hexagonal Zr3Cu4Si2 in P-62m, No. 189, (11-21) slab by RPBE → RPBE ΔE_ads(*H) -0.83 eV, RPBE ΔE_ads(*S) -2.64 eV, DFT-RPBE ΔΔE_ads(H − S) 1.81 eV